At the DFT (r2SCAN) level, CoF6Sn [I4/m] (ferromagnetic (001) sheets with alternating magnetization) shows a net spin moment of 0.0 Bohr magnetons per atom.

At the DFT (r2SCAN) level, CGa2La2Mn2 [C2/m] shows a net spin moment of 0.7 Bohr magnetons per atom.

According to DFT (r2SCAN), MoSSc2 [R-3m] has a net spin moment of 0.4 Bohr magnetons per atom.

At the DFT (PBEsol) level, layered LiCrO2 [R-3m] (remark: not the ground state) shows a net spin moment of 0.8 Bohr magnetons per atom.

At the PBEsol+SOC level, GdPd2Si2 [I4/mmm] shows a net spin moment of 1.4 Bohr magnetons per atom.

At the DFT-LDA level, CMn2 [Pnnm] shows a net spin moment of 0.8 Bohr magnetons per atom.

According to DFT (PBEsol), Mn5Pt [Cmmm] (+2.25% shear strain between [001] and [100]) has a net spin moment of 0.0 Bohr magnetons per atom.

According to hybrid DFT (HSE06), CrO6RbTe [P312] has a net spin moment of 0.1 Bohr magnetons per atom.

At the mBJ level, PbMn2F6 [P-31m] shows a net spin moment of 1.1 Bohr magnetons per atom.

According to DFT (PBEsol), Ba2MnO6Se [P4/mmm] (remark: not the ground state) has a net spin moment of 0.3 Bohr magnetons per atom.

At the DFT (r2SCAN) level, EuAg2Si2 [I4/mmm] (+0.8% biaxial strain in the (110) plane) shows a net spin moment of 1.4 Bohr magnetons per atom.

According to DFT (r2SCAN), CCoCrFeY [Pmmm] (-1.5% (001) biaxial strain) has a net spin moment of 0.8 Bohr magnetons per atom.

According to DFT (PBEsol), Co6CrW [Pmm2] (remark: doubtful) has a net spin moment of 0.3 Bohr magnetons per atom.

At the DFT (PBEsol) level, Al5Fe4Ir [P4/mmm] ((001) in-plane biaxial strain of +1.6%, no out-of-plane cell relaxation) shows a net spin moment of 0.3 Bohr magnetons per atom.

According to r2SCAN+rVV10, CuTa2O6 (copper(II) tantalate) [P4_2/mnm] has a net spin moment of 0.1 Bohr magnetons per atom.

At the DFT (PBEsol) level, L10 NiPt shows a net spin moment of 0.5 Bohr magnetons per atom. In the lab, NiPt (disordered, Fm-3m) shows a saturation moment per atom of 0.25 μB (disordered, vibrating sample magnetometer).

At the hybrid DFT (HSE06) level, FeIn3Ir4 [P4/mmm] (+2.4% (001) biaxial strain) shows a net spin moment of 0.6 Bohr magnetons per atom.

According to optB88-vdW, AgI4Ni [C2] has a net spin moment of 0.0 Bohr magnetons per atom.

At the LDA (VWN) level, CrPRu [Pnma] shows a net spin moment of 0.0 Bohr magnetons per atom.

At the HISS level, Co3Ni2Ru [Amm2] shows a net spin moment of 1.6 Bohr magnetons per atom.

According to rVV10, GaGeMn6 [P4/mmm] (remark: not the ground state) has a net spin moment of 1.2 Bohr magnetons per atom.

According to SOGGA, MnNbO6Sr2 [Fm-3m] (initial symmetry I4/mmm) has a net spin moment of 0.2 Bohr magnetons per atom.

At the DFT (r2SCAN) level, AsFe3 [Pm-3m] shows a net spin moment of 2.1 Bohr magnetons per atom.

According to PBEsol+SOC, B4CoNi7 [Cmm2] has a net spin moment of 0.1 Bohr magnetons per atom.